{"compound": "monoclinic CdHgZnS3", "space_group": "P21, #4", "method": "DFT-r2SCAN", "lattice parameter a [Å]": 7.011, "lattice parameter b [Å]": 6.601, "cell parameter along the c axis [Å]": 7.014}
{"compound": "Sc2Zn3Al", "space_group": "P63/mmc", "method": "MS-B86bl", "remark": "doubtful: it includes the strain energy of another functional's geometry", "ΔE_f [eV/atom]": -0.41}
{"compound": "tetragonal YbRu2Si2", "space_group": "I4/mmm, #139", "system": "neutral Yb-site vacancy, 25-atom supercell", "method": "DFT-PBEsol", "remark": "doubtful: the average over energy may be far from the value at the Fermi level itself, and can even change the other way", "average DOS within approximately ±0.4 eV of the Fermi level [states/eV per atom]": 2.838}
{"compound": "beta-SeO2", "space_group": "Pmc21", "system": "Fe substituting for Se (site 1 of 2), 25% Fe", "method": "DFT-HSE06", "theoretical largest energy gap near the Fermi level [eV]": 1.940, "theoretical electronic gap between occupied and empty levels [eV]": 1.940, "net magnetic moment of the simulation cell (spin only) [Bohr magnetons]": 4, "max. atomic spin moment m_s [Bohr magnetons]": 3.235}
{"compound": "hexagonal HfPtAl", "space_group": "P-62c, #190", "system": "Zr replacing Hf, site fraction 1/12", "method": "DFT-PBEsol", "average DOS within approximately ±0.4 eV of the Fermi level [states/eV per atom]": 0.415}
{"compound": "SnZrCl6", "space_group": "R-3", "system": "Sb substituting for Sn, 1 in 4", "method": "LAK", "net magnetic moment of the simulation cell (spin only) [Bohr magnetons]": 1, "max. atomic spin moment m_s [Bohr magnetons]": 0.229}
{"compound": "ZrNiCuZn", "space_group": "F-43m", "system": "neutral Ni vacancy, 32-atom cell", "method": "DFT-HSE06", "average DOS within approximately ±0.4 eV of the Fermi level [states/eV per atom]": 0.554}
{"compound": "2H-NbSe2", "system": "P replacing Se, site fraction 1/16", "method": "r2SCAN+D3(BJ)", "substitutional energy [eV]": 1.11}
{"compound": "orthorhombic Ni3Al", "space_group": "Pmmn, #59", "method": "WC", "average DOS within approximately ±0.2 eV of the Fermi level [states/eV per atom]": 1.231}
{"compound": "rhombohedral AgNCO", "space_group": "R-3, #148", "system": "S replacing O, site fraction 1/6", "method": "DFT-PBEsol", "substitutional energy [eV]": 0.82}
{"compound": "monoclinic In2F3(010) slab", "space_group": "C2/m, #12", "system": "4.3 Å thick", "method": "AM05", "ionization potential [eV]": 5.76}
{"compound": "cubic Ti4Mn4Co4SnGe3", "space_group": "P-43m, #215", "method": "SOGGA", "ΔE_f [eV/atom]": -0.48}